Task: estimate the PET-OMat-S (machine-learned potential) result for tetragonal RhAu8 (110) (space group I4/mmm, tetragonal) (12.1 Å thick).
Answer: surface energy γ 0.88 J/m^2

Q: What does r2SCAN+SOC give for tetragonal NbAu4 (101) (space group I4/mmm, tetragonal) (11.4 Å thick) (remark: doubtful: it includes the strain energy of another functional's geometry)?
A: The surface energy γ is 1.51 J/m^2.

Task: estimate the DFT-PBEsol result for tetragonal CoCu2Al2 (110) (space group I4mm, tetragonal) (8.4 Å thick).
Answer: surface energy γ 1.54 J/m^2

Task: estimate the r2SCAN+SOC result for orthorhombic Hf3Rh2CuGaAl2 (010) (space group Amm2, orthorhombic) (18.5 Å thick) (remark: doubtful: it includes the strain energy of another functional's geometry).
Answer: surface energy γ 2.32 J/m^2

Task: estimate the DFT-PBEsol result for tetragonal Rb2K2OBr2 (100) (space group I4/mmm, tetragonal) (10.3 Å thick).
Answer: surface energy γ 0.20 J/m^2

Q: What does MACE-MPA-0 (machine-learned potential) give for monoclinic FeIr2Ni8 (110) (space group C2/m, monoclinic) (10.3 Å thick)?
A: The surface energy γ is 2.66 J/m^2.

Q: What does MACE-MPA-0 (machine-learned potential) give for tetragonal TiGeO4 (100) (space group I-4m2, tetragonal) (5.6 Å thick)?
A: The surface energy γ is 0.71 J/m^2.

Task: estimate the GAM result for rhombohedral Sc4IrCoNi2 (11-20) (space group R-3m, rhombohedral) (6.6 Å thick) (remark: doubtful: it includes the strain energy of another functional's geometry).
Answer: surface energy γ 1.69 J/m^2

Task: estimate the BEEF-vdW result for monoclinic Ca3Pd2Sn3 (010) (space group C2/m, monoclinic) (4.6 Å thick) (remark: doubtful: it includes the strain energy of another functional's geometry).
Answer: surface energy γ 0.89 J/m^2

Q: What does vdW-DF-C09 give for tetragonal Sr2La4Sn3O2 (101) (space group I4/mmm, tetragonal) (4.8 Å thick) (remark: doubtful: it includes the strain energy of another functional's geometry)?
A: The surface energy γ is 0.93 J/m^2.

Q: What does DFT-r2SCAN give for tetragonal V5Cr4 (110) (space group I4/mmm, tetragonal) (18.4 Å thick)?
A: The surface energy γ is 3.01 J/m^2.

Task: estimate the DFT (LDA) result for tetragonal BeZnSn2As4 (100) (space group I-4, tetragonal) (8.6 Å thick) (remark: doubtful: it includes the strain energy of another functional's geometry).
Answer: surface energy γ 1.01 J/m^2

Task: estimate the DFT-PBEsol result for trigonal MgCuAs (11-20) (space group P3m1, trigonal) (8.2 Å thick).
Answer: surface energy γ 0.89 J/m^2

Task: estimate the r2SCAN+SOC result for orthorhombic Cu5Sn (100) (space group Cmmm, orthorhombic) (5.7 Å thick) (remark: doubtful: it includes the strain energy of another functional's geometry).
Answer: surface energy γ 1.31 J/m^2

Q: What does SevenNet-l3i5 (machine-learned potential) give for the (100) surface of Pd3In2As (space group Cmc21) (11.6 Å film)?
A: The surface energy γ is 0.68 J/m^2.

Q: What does DFT-r2SCAN give for orthorhombic HfAuN (010) (space group Pmmn, orthorhombic) (10.1 Å thick)?
A: The surface energy γ is 1.55 J/m^2.